Calculated properties

We ran BEEF-vdW on rev-vdW-DF2 geometries on an ordered monolayer of the alcohol C12H26O (R-OH → RO* + ½ H2, R = dodecyl) on clean rhodium (111) surface (remark: this kind of calculation missed its lab check) and found that its most favourable monolayer density in terms of energy per molecule (of 4.02, 4.6 and 5.36) is 5.36 molecules/nm².
We ran HISS on Cu on Al's site in rhombohedral LaAlO3 (R-3c) (net spin 1 μB at charge +1 and 2 μB at charge 0) (remark: from an extrapolated curve; such values missed their lab check) and found that its Franck–Condon relaxation energy in charge state +1 after a vertical transition from charge state 0 is 0.83 eV and its electron–phonon coupling strength (Huang–Rhys factor) in charge state +1, from the geometry of charge state 0 is 16.